DFT results

monoclinic mercury palladium oxide HgPdO2 (C2/m); r2SCAN+rVV10; atomic volume: 14.2 Å³/atom
triclinic rhodium titanium vanadium sulfide RhTi3V4S14 (P1); HSE06; theoretical smallest direct gap: 0.78 eV
COS (R3m), (10-14) surface; r2SCAN+rVV10; γ_surf: 0.16 J/m^2
orthorhombic intermetallic IrGaSn2 (Cmce); r²SCAN; ΔH_f: -0.21 eV per atom
NiCr2O7 (P21), (001) surface, on: cation; r2SCAN+U; H2O adsorption energy at a metal or metalloid cation site: -1.02 eV; NH3 adsorption energy at a metal or metalloid cation site: -1.50 eV; E_ads(H2O) − E_ads(NH3) on a metal or metalloid ion: 0.48 eV
tetragonal intermetallic Y2Cu2In (P4/mbm); r²SCAN; bulk modulus B_0: 78 GPa
BeSi5As2 (P-4m2); r²SCAN; atomic volume: 19.6 Å³/atom
monoclinic magnesium tin fluoride MgSnF4 (C2); r2SCAN+rVV10; theoretical VBM–CBM gap: 3.80 eV
hexagonal copper(I) antimonide (P63/mmc); r2SCAN+rVV10; ΔH_f: 0.08 eV per atom [lab value: Cu3Sb (phase not stated): formation enthalpy = -2.5 kcal/mol, or -0.0271 eV/atom (298 K)]
cubic magnesium copper silicide Mg6Cu16Si7 (Fm-3m); PBEsol; ρ_calc: 5.85 g cm⁻³; decomposition energy (negative if stable): -22 meV/atom; Fermi-level density of states: 0.20 per eV per atom [lab value: density = 5.57 g/cm³ (Th6Mn23 type)]
tetragonal intermetallic FeCo3Ga4 (P4/mmm); r²SCAN; atomic volume: 11.9 Å³/atom
tetragonal manganese indium carbide Mn6In2C3 (P42/m); r²SCAN; shear modulus G: 58 GPa; E: 149 GPa
trigonal scandium hafnium gold nitride ScHfAu2N (P3m1); r²SCAN; magnetic moment: 0.00 μ_B/atom
monoclinic Cs2Ga2O7B2 (P21/c); HSE06; theoretical smallest direct gap: 5.74 eV
orthorhombic scandium tungsten oxide Sc7W3O20 (P21212); r2SCAN+U; atomic volume: 11.7 Å³/atom
tetragonal BeTa4Si3As4 (P-42m), (001) slab; r²SCAN; E_vac − E_F: 5.16 eV
tetragonal cesium magnesium iodide Cs2MgI4 (I4/mmm); HSE06; theoretical smallest direct gap: 3.85 eV
2H-VSe2 (P63/mmc); HSE06; theoretical smallest direct gap: 0.89 eV
orthorhombic nickel tantalate (Pbcn); r2SCAN+U; theoretical VBM–CBM gap: 3.31 eV
VIn15P16 (I-43m); HSE06; theoretical VBM–CBM gap: 1.75 eV
triclinic titanium molybdenum sulfide TiMo6S8 (P1); r²SCAN; theoretical smallest direct gap: 0.48 eV
tetragonal Mo4AlCu2Tl3O16 (I-42d), (110) slab, on: cation; r2SCAN+U; CO adsorption energy at a metal or metalloid cation site: -1.00 eV; H2O adsorption energy at a metal or metalloid cation site: -0.49 eV; E_ads(CO) − E_ads(H2O) on a metal or metalloid ion: -0.51 eV
tetragonal thallium(I) metaborate (P41), (100) slab; r2SCAN+rVV10; γ_surf: 0.33 J/m^2
orthorhombic titanium copper silicide TiCuSi (Pnma); r²SCAN; atomic volume: 13.6 Å³/atom